{"formula": "the aqueous cleavage of the Si-Si bond of Si(SiH3)(CH3)(OH)-SiH3 (a cluster model of silicon with carbon) by F⁻", "case": "3 further explicit waters, etchant at 1 mol/L, associative path", "xc": "PBE0-D3(BJ)/SMD//B3LYP-D4", "remark": "this method missed its lab check", "Gibbs energy of the reactant complex relative to the separated reactants (25 °C) [kJ/mol]": 19.9, "Gibbs energy of the first transition state relative to the separated reactants (Si-F forms, 25 °C) [kJ/mol]": 61.7, "Gibbs energy of the first intermediate relative to the separated reactants (adduct, 25 °C) [kJ/mol]": 57.1, "Gibbs energy of the second transition state relative to the separated reactants (Si-Si breaks, 25 °C) [kJ/mol]": 68.1, "Gibbs energy of the second intermediate relative to the separated reactants (with the bond broken and a new group on the center, 25 °C) [kJ/mol]": 47.4, "Gibbs energy of the third transition state relative to the separated reactants (H transfer, 25 °C) [kJ/mol]": 47.3}
{"formula": "SiON wet-etch step in which H3PO4 cleaves the Si-N bond of the model cluster Si(OSiH3)(NH2)2-NHSiH3 in water", "case": "microsolvated by 3 extra waters, 1 mol/L etchant, associative route", "xc": "LC-ωPBE-D3(BJ)/SMD//B3LYP-D4", "remark": "this method missed its lab check", "Gibbs energy of the reactant complex relative to the separated reactants (25 °C) [kJ/mol]": 0.6, "Gibbs energy of the first transition state relative to the separated reactants (Si-O forms, 25 °C) [kJ/mol]": 6.6, "Gibbs energy of the first intermediate relative to the separated reactants (adduct, 25 °C) [kJ/mol]": -32.1, "Gibbs energy of the second transition state relative to the separated reactants (H transfer, 25 °C) [kJ/mol]": -34.8, "Gibbs energy of the second intermediate relative to the separated reactants (adduct, 25 °C) [kJ/mol]": -60.3, "Gibbs energy of the third transition state relative to the separated reactants (Si-O forms, 25 °C) [kJ/mol]": -40.6}